magnesium aluminate spinel (Fd-3m, cubic), Nb_Mg, using elemental reference phases for the atomic chemical potentials by hybrid DFT (HSE06) (remark: a hybrid suits this metal reservoir poorly; not checked against measurements) => defect formation energy E^f for a mid-gap Fermi level 3.25 eV, q minimizing the formation energy E_f(q) at E_F = E_g/2 above the VBM 2 e, formation energy (charge +3, Fermi level at VBM) -6.93 eV, formation energy (charge +2, Fermi level at VBM) -3.93 eV, formation energy (charge +1, Fermi level at VBM) -0.12 eV, formation energy (charge 0, Fermi level at VBM) 5.95 eV